r²SCAN, with polar phonons by Feynman's polaron run on wulfenite (PbMoO4) (I41/a) finished: phonon-renormalized hole mass (Fröhlich polaron) = 4.089 mₑ